Calculated properties

We ran r²SCAN on AuMn$_{4}$Zr$_{5}$ (#123) and found that its absolute local spin moment on Mn including SOC is 3.71 Bohr magnetons.
We ran r²SCAN on IrNi$_{5}$ (#12) and found that its absolute local spin moment on Ni including SOC is 0.86 Bohr magnetons, its absolute local spin moment on Ir including SOC is 0.79 Bohr magnetons and its net spin magnetic moment including spin–orbit interaction is 4.77 μB per formula unit.
When CrFr$_{2}$Se$_{2}$ (#72) is calculated with r2SCAN+rVV10, the absolute local spin moment on Cr including SOC is 3.37 Bohr magnetons.
We ran r2SCAN+U on Na2Cu2PoO6 (C2/m) and found that its absolute local spin moment on Cu including SOC is 0.68 Bohr magnetons.
When Cu3Sn4O12 (Im-3) is calculated with r²SCAN, the absolute local spin moment on Cu including SOC is 0.24 Bohr magnetons and the net spin magnetic moment including spin–orbit interaction is 1.00 μB per formula unit.
We ran r2SCAN+rVV10 on NpNiRbSe$_{3}$ (#11) and found that its absolute local spin moment on Ni including SOC is 1.10 Bohr magnetons, its absolute local spin moment on Np including SOC is 3.23 Bohr magnetons and its absolute local spin moment on Se including SOC is 0.11 Bohr magnetons.
We ran r²SCAN on Pt$_{2}$CeBaAs$_{2}$ (#164) and found that its absolute local spin moment on Ce including SOC is 0.81 Bohr magnetons and its net spin magnetic moment including spin–orbit interaction is 0.76 μB per formula unit.
We ran r2SCAN+rVV10 on Mn$_{5}$Te$_{8}$ (#164) and found that its absolute local spin moment on Mn including SOC is 4.00 Bohr magnetons, its absolute local spin moment on Te including SOC is 0.14 Bohr magnetons and its net spin magnetic moment including spin–orbit interaction is 19.22 μB per formula unit.
When Pt$_{2}$NiSc$_{2}$ (#71) is calculated with r²SCAN, the absolute local spin moment on Ni including SOC is 0.21 Bohr magnetons and the net spin magnetic moment including spin–orbit interaction is 0.28 μB per formula unit.
When FeNi14Sb (P4/mmm) is calculated with r²SCAN, the absolute local spin moment on Fe including SOC is 3.20 Bohr magnetons and the net spin magnetic moment including spin–orbit interaction is 10.92 μB per formula unit.
We ran r2SCAN+rVV10 on Ba2BiMnTe5 (Cmc21) and found that its absolute local spin moment on Mn including SOC is 4.11 Bohr magnetons and its net spin magnetic moment including spin–orbit interaction is 4.05 μB per formula unit.
We ran r²SCAN on HfCrAgS$_{4}$ (#10) and found that its absolute local spin moment on Cr including SOC is 2.76 Bohr magnetons.